Simulation summary

DFT (r2SCAN) run on Au3AsS4 (105) [No. 121] (remark: perhaps lowered by a distortion) finished: surface formation energy = 0.0 J/m²
HSEsol run on Hg4YbCs7Ge4Te16 [No. 1] finished: mass density = 6.04 g/cm³, E_hull (compound itself excluded from the hull) = 49 meV atom⁻¹